DFT results

Compound & Symmetry & System & Method & Remark & Result \\
\hline
Ag2HgSnS2Se2 & C2 & - & DFT-r2SCAN & - & atomic volume 26.3 Å³ per atom \\
RbNa$_{2}$CuS$_{2}$ & I4/mmm & - & DFT-HSE06 & without LO-TO splitting & highest optical phonon frequency at Γ 420 cm⁻¹ \\
Ta$_{2}$TiWSi$_{4}$ & Pmm2 & - & DFT-HSE06 & - & E$_{form}$ -0.28 eV/atom \\
WZnAl$_{2}$ & I-4m2 & P = 15 GPa & DFT-r2SCAN & - & lowest zone-center optical phonon frequency (negative if imaginary) 157.7 cm⁻¹ \\
BaMn2Sb2 & I4/mmm & - & DFT-HSE06 & not the ground state; doubtful: it relaxed to a cell whose proportions differ from the given one's by over 8% & atomic volume 29.7 Å³ per atom \\
InGa2AlSb4 & I-4 & - & PET-OMAD-S (machine-learned potential) & - & atomic volume 30.1 Å³ per atom \\
La$_{3}$YSc$_{4}$Sb$_{4}$ & I4mm & - & rSCAN & doubtful: it includes the strain energy of another functional's geometry & ΔE$_{mix}$ vs. P4/nmm YScSb and P4/nmm LaScSb 12.49 meV/atom \\
MgZnHfO$_{4}$ & Cm & - & r2SCAN+D3(BJ)-ATM & - & m$_{h}$* (harmonic average over directions) 1.131 m0; Γ-point frequency of the computational cell's topmost phonon branch 742.6 cm⁻¹ \\
Y2CdCu3 & P4mm & - & PET-OMat-S (machine-learned potential) & - & lowest zone-center optical phonon frequency (negative if imaginary) 57.58 cm⁻¹ \\
Cr$_{3}$MnSn$_{2}$ & P4mm & - & DFT-r2SCAN & - & E$_{form}$ 0.55 eV/atom \\
InGaV2O8 & C2/m & - & DFT-PBEsol & - & mean high-frequency relative permittivity 4.296; long-wavelength refractive index n$_{∞}$ averaged over polarisation directions 2.073 \\
TiZr2N & Immm & - & rev-vdW-DF2 & - & density of states within about 0.2 eV of the Fermi energy 0.806 states/eV per atom; Fermi-surface average of v$_{F}$ 2.805 10⁵ m/s \\